First-principles data

According to r2SCAN+rVV10, orthorhombic Cs2NaGaAs2 (Ibam, No. 72) has a minimum optical phonon frequency at q = 0 of 49 cm^-1 and a highest zone-centre phonon wavenumber with the longitudinal-optical (LO) correction of 226 cm^-1.
According to r2SCAN+rVV10, tetragonal ZnGeTe5 (I-4, No. 82) has a minimum optical phonon frequency at q = 0 of 58 cm^-1 and a highest zone-centre phonon wavenumber with the longitudinal-optical (LO) correction of 235 cm^-1.
At the r2SCAN+rVV10 level, monoclinic PtZrSe4 (P2/c, No. 13) shows a minimum optical phonon frequency at q = 0 of -37 cm^-1 and a highest zone-centre phonon wavenumber with the longitudinal-optical (LO) correction of 257 cm^-1.
At the r2SCAN+rVV10 level, monoclinic Hg2WO4 (C2/c, No. 15) shows a minimum optical phonon frequency at q = 0 of 44 cm^-1, a highest zone-centre phonon wavenumber with the longitudinal-optical (LO) correction of 919 cm^-1 and a smallest principal static dielectric constant of 13.17.
At the r2SCAN+rVV10 level, hexagonal Ba2CaCl6 (P-62m, No. 189) shows a minimum optical phonon frequency at q = 0 of 69 cm^-1, a highest zone-centre phonon wavenumber with the longitudinal-optical (LO) correction of 249 cm^-1 and a mean polar phonon frequency of 117 cm^-1.
According to r2SCAN+rVV10, trigonal Cs3LiAg2Te3 (P3m1, No. 156) has a minimum optical phonon frequency at q = 0 of 29 cm^-1 and a highest zone-centre phonon wavenumber with the longitudinal-optical (LO) correction of 319 cm^-1.
At the r2SCAN+rVV10 level, monoclinic GaTe (C2/m) shows a minimum optical phonon frequency at q = 0 of 41 cm^-1 and a highest zone-centre phonon wavenumber with the longitudinal-optical (LO) correction of 285 cm^-1.
At the r2SCAN+rVV10 level, tetragonal K2PdI4 (P4/mmm, No. 123) shows a minimum optical phonon frequency at q = 0 of 38 cm^-1 and a highest zone-centre phonon wavenumber with the longitudinal-optical (LO) correction of 207 cm^-1.
According to r2SCAN+rVV10, Li3BO3 (P63/m) has a minimum optical phonon frequency at q = 0 of 140 cm^-1 and a highest zone-centre phonon wavenumber with the longitudinal-optical (LO) correction of 1389 cm^-1.
According to r2SCAN+rVV10, orthorhombic CaPtN (Pmmm, No. 47) has a minimum optical phonon frequency at q = 0 of 42 cm^-1 and a maximum zone-center phonon frequency without the nonanalytic correction of 956 cm^-1.
According to r2SCAN+rVV10, monoclinic ZnBr3Cl (C2/c, No. 15) has a minimum optical phonon frequency at q = 0 of 21 cm^-1 and a highest zone-centre phonon wavenumber with the longitudinal-optical (LO) correction of 307 cm^-1.
According to r2SCAN+rVV10, monoclinic Te3O5F2 (P21, No. 4) has a minimum optical phonon frequency at q = 0 of 23 cm^-1, a highest zone-centre phonon wavenumber with the longitudinal-optical (LO) correction of 821 cm^-1 and a smallest principal static dielectric constant of 15.15.